Q: What does HISS+SOC give for trigonal Cd3Hg2ZnS6 (P3m1)?
A: The effective mass of electrons is 0.17 mₑ.

Q: What does DFT-PBEsol give for orthorhombic BaPtH4 (Immm)?
A: The effective mass of electrons is 0.30 mₑ.

Task: estimate the rMGGAC result for tetragonal LaMgAsO (P4/nmm).
Answer: effective mass of electrons 0.44 mₑ

Q: What does r²SCAN+D3(BJ)-ATM give for tetragonal Ca3AlO4F (I4/mcm)?
A: The effective mass of electrons is 0.51 mₑ.

Task: estimate the DFT-r2SCAN result for PbCd2SeTe2 (Cm).
Answer: effective mass of electrons 0.36 mₑ

Task: estimate the DFT-r2SCAN result for tetragonal ordered Cs1.5K0.5PtH2 (P-4m2).
Answer: effective mass of electrons 0.75 mₑ

Q: What does DFT-HSE06 give for triclinic SrAu2SiS3Se (P1)?
A: The effective mass of electrons is 0.31 mₑ.

Task: estimate the DFT-PBEsol result for rhombohedral Li4SrAs2 (R-3m).
Answer: effective mass of electrons 0.38 mₑ

Task: estimate the DFT-PBEsol result for rhombohedral ordered ZnS0.6Se0.2Te0.2 (R3m) (remark: doubtful: the gap is so narrow that the bands may be inverted).
Answer: effective mass of electrons 0.11 mₑ

Task: estimate the DFT-r2SCAN result for tetragonal BaAl2Se4 (I422).
Answer: effective mass of electrons 0.49 mₑ

Task: estimate the r²SCAN+D3(BJ)-ATM result for Ca4N2HCl (R-3m).
Answer: effective mass of electrons 0.80 mₑ

Task: estimate the SCAN result for Li2YLuS4 (I-4m2).
Answer: effective mass of electrons 0.38 mₑ

Q: What does DFT-r2SCAN give for cubic Ag3TaSe4 (P-43m) (remark: doubtful)?
A: The effective mass of electrons is 0.56 mₑ.

Q: What does DFT-r2SCAN give for Sr4PBiO (I4mm)?
A: The effective mass of electrons is 0.27 mₑ.

Task: estimate the DFT (LDA) result for cubic RbLuRuH6 (F-43m).
Answer: effective mass of electrons 0.78 mₑ

Task: estimate the DFT-r2SCAN result for triclinic LiCaBO3 (P-1).
Answer: effective mass of electrons 0.57 mₑ

Task: estimate the DFT-r2SCAN result for rhombohedral CaLaAsTe (R3m).
Answer: effective mass of electrons 0.37 mₑ

Q: What does DFT-r2SCAN give for tetragonal Cs4RbCuO2S (P4/mmm)?
A: The effective mass of electrons is 0.59 mₑ.

Q: What does DFT-HSE06 give for monoclinic YLuCu2Te4 (P2/m)?
A: The effective mass of electrons is 0.33 mₑ.

Task: estimate the HISS result for trigonal SrCrF6 (P312) (remark: doubtful).
Answer: effective mass of electrons 7.36 mₑ

Q: What does optB86b-vdW give for monoclinic AuPbCl3 (Pm)?
A: The effective mass of electrons is 0.97 mₑ.

Task: estimate the PBEsol+SOC result for trigonal BaZn2P2 (P-3m1).
Answer: effective mass of electrons 0.34 mₑ

Task: estimate the DFT-r2SCAN result for tetragonal AgCd2InS4 (I-42m).
Answer: effective mass of electrons 0.14 mₑ

Q: What does AM05 give for rhombohedral ordered Mg0.8Zn0.2O (R-3m)?
A: The effective mass of electrons is 0.34 mₑ.